Simulation summary

DFT-LDA run on cobalt distannide, (100) slab, about 13 Å thick, with germanium in place of the outermost tin finished: near-Fermi-level density of states (DOS, window half-width ≈ 0.2 eV) = 0.643 states/eV per atom